Calculated properties

At the GGA-PBE level, ordered Mg0.75Zn0.25O (R-3m) (ε_[11-20] = +1%, uniaxial) (remark: without LO-TO splitting) shows a highest optical phonon frequency at Γ of 626 cm-1.